Calculated properties

PbTiBa2O6 (Amm2) (+2.4% (100) biaxial strain) was studied in DFT-PBE, where its conduction-band effective mass equals 0.81 m_0.
Within DFT (LDA), ordered Na0.5Li0.5MgF3 (Amm2) is found to have a conduction-band effective mass of 0.57 m_0.